Calculated properties

Task: estimate the PET-OMat-S (machine-learned potential) result for Pb3CdSn2Te6 (Cmmm).
Answer: E_f -0.3 eV per atom

Q: What does DFT (PBEsol) give for barium incorporated on the rubidium sublattice (BaRb) in rubidium chloride (Cmmm) (doped with 25% barium and biaxially strained by -1.2% in the (110) plane) (remark: doubtful)?
A: The total spin moment per cell is 0.472 μB and the maximum local spin moment is 0.050 μB.

Q: What does r2SCAN meta-GGA give for a neutral O vacancy (3-fold site) in HfZr2TiO8 (I-4) (24-atom cell)?
A: The mean radial displacement of the defect's first coordination shell (positive outward) is -0.026 angstrom and the maximum change in position of a host atom is 0.215 angstrom.

Q: What does HSE06@PBE give for InSbSeTe2 (R3m) (remark: doubtful: the step to a band edge, which was taken from another method's bands, may not hold here)?
A: The theoretical direct gap E_g,dir is 0.293 eV.

Task: estimate the r2SCAN meta-GGA result for a neutral Sb-on-As antisite (site 3 of 5) in Ga6As5Sb (P1) (24-atom cell, from the pure elements).
Answer: energy of formation 0.6 eV

Task: estimate the TPSS result for the (110) surface of B1 rubidium hydride (8.4 Å thick film).
Answer: ionization energy 3.3 eV

Task: estimate the DFT (PBE) result for the (11-20) surface of Ni2SbTe2 (P63/mmc) (3.9 Å film).
Answer: mean nearest-neighbor separation 2.467 angstrom, z_max − z_min of the slab's atomic positions 2.531 angstrom and shortest nearest-neighbor distance 2.462 angstrom

Task: estimate the HSE06@PBE result for the (11-20) surface of hexagonal lanthanum oxysulfide (8.0 Å thick film).
Answer: electron affinity 1.1 eV

Q: What does PBE+D3(BJ) give for a nanosheet of ZrSnS2Se2 (P2/m) (2 monolayers)?
A: The cleaving energy is 0.4 J/m2.

Q: What does HSE06@PBE give for the (11-20) surface of CdHgS2 (P3m1) (8.4 Å film)?
A: The ionization energy is 6.6 eV.

Q: What does PBE+D3(BJ) give for a nanosheet of NiClI (R3m) (layer number N = 1) (remark: doubtful)?
A: The ionization energy is 4.9 eV.

Task: estimate the r2SCAN+rVV10 result for fluorine incorporated on the oxygen sublattice (FO) in romarchite (tin monoxide) (1 out of 16).
Answer: substitution energy 0.1 eV

Q: What does DFT-LDA give for the (11-20) surface of Sn2SSe (R-3m) (10.5 Å film)?
A: The E_vac − E_F is 4.5 eV.

Q: What does DFT (PBEsol) give for a slab cut parallel to the (001) plane of titanium disilicide (approximately 11 Å thick, with Ta on the outermost Ti sites)?
A: The theoretical E_gap is 0.0 eV.

Task: estimate the DFT (PBEsol) result for a neutral barium vacancy defect (VBa) in BaTaO3 (Pm-3m) (35-atom supercell).
Answer: mean density of states in a window of roughly ±0.4 eV centred on E_F 0.207 states/eV per atom

Q: What does PBE+D3(BJ) give for NbSnS2Se2 (Pm)?
A: The E_f is -0.7 eV per atom.